{"formula": "C13H17BO3", "sg": "P-1, no. 2", "xc": "r2SCAN+rVV10", "electron effective mass [m_e]": 18.00}
{"formula": "Y2SeS2", "sg": "Immm, no. 71", "xc": "r2SCAN+rVV10", "electron effective mass [m_e]": 0.48}
{"formula": "Tl3CmS3", "sg": "P21/m, no. 11", "xc": "r2SCAN+rVV10", "electron effective mass [m_e]": 0.33}
{"formula": "K2OsO2Br4", "sg": "I4/mmm", "xc": "r2SCAN+rVV10", "electron effective mass [m_e]": 1.00}